At the ωB97M-V/SMD//B3LYP-D4 with 12 explicit outer waters level, the dissociation step [Ca(HO2)(H2O)6]⁺ = [Ca(HO2)(OH)(H2O)5] + H⁺ (aqueous) (ligand, in any protonation state: peroxide) (remark: this method missed its lab check; the method's mean absolute error on like measurements is 1.6 log units) shows a pKa at 25 °C of 14.2 and a standard Gibbs energy of reaction at 25 °C of 81.3 kJ/mol.
At the LC-ωPBE-D3(BJ)/SMD//B3LYP-D4 with no outer waters and a literature proton hydration energy level, the acid dissociation [SbF(OH)5]⁻ ⇌ [SbOF(OH)4]²⁻ + H⁺ in aqueous solution (remark: the same calculation in ωB97M-V/SMD missed its lab check; the method's mean absolute error on like measurements is 4.1 log units) shows a pKa at 25 °C of 22.9.
According to r2SCAN-D4/SMD//B3LYP-D4 with 12 explicit outer waters, the aqueous equilibrium [Ga(HO2)(H2O)5]²⁺ ⇌ [Ga(HO2)(OH)(H2O)4]⁺ + H⁺ (ligand, in any protonation state: peroxide) (remark: the same calculation in ωB97M-V/SMD missed its lab check; the method's mean absolute error on like measurements is 2.6 log units) has a pKa at 25 °C of 4.4.
At the LC-ωPBE-D3(BJ)/SMD//B3LYP-D4 with no outer waters and a literature proton hydration energy level, the dissociation C6H6O ⇌ C6H5O⁻ + H⁺ in water (ligand, in any protonation state: phenolate) (remark: the same calculation in ωB97M-V/SMD missed its lab check; the method's mean absolute error on like measurements is 3.8 log units) shows a pKa at 25 °C of 17.2.
According to ωB97M-V/SMD//B3LYP-D4 with 12 explicit outer waters, the acid dissociation [Zn(H2O)6]²⁺ ⇌ [Zn(OH)(H2O)5]⁺ + H⁺ in water (remark: this method missed its lab check; the method's mean absolute error on like measurements is 1.6 log units) has a pKa at 25 °C of 7.4 and a standard Gibbs energy of reaction at 25 °C of 42.0 kJ/mol.
According to DLPNO-CCSD(T)/CBS//B3LYP-D4 plus ωB97M-V/SMD solvation with no outer waters and a literature proton hydration energy, the aqueous equilibrium [Al(OH)3(H2O)2] ⇌ [Al(OH)4]⁻ + H2O + H⁺ (remark: the same calculation in ωB97M-V/SMD missed its lab check; the method's mean absolute error on like measurements is 4.4 log units) has a pKa at 25 °C of 2.5.
At the ωB97M-V/SMD//B3LYP-D4 with 12 explicit outer waters plus a DLPNO-CCSD(T) correction found without them level, the aqueous deprotonation with ligand loss [Zn(HO2)(H2O)5]⁺ → [Zn(HO2)(OH)(H2O)3] + H2O + H⁺ (ligand, in any protonation state: peroxide) (remark: the same calculation in ωB97M-V/SMD missed its lab check; the method's mean absolute error on like measurements is 1.9 log units) shows a pKa at 25 °C of 8.1.
At the r2SCAN-D4/SMD//B3LYP-D4 with 12 explicit outer waters level, the aqueous equilibrium [Cu(C3H2O4)(H2O)2]⁻ ⇌ [Cu(C3H2O4)(OH)]²⁻ + H2O + H⁺ (ligand, in any protonation state: malonate) (remark: the same calculation in ωB97M-V/SMD missed its lab check; the method's mean absolute error on like measurements is 2.6 log units) shows a pKa at 25 °C of 8.2.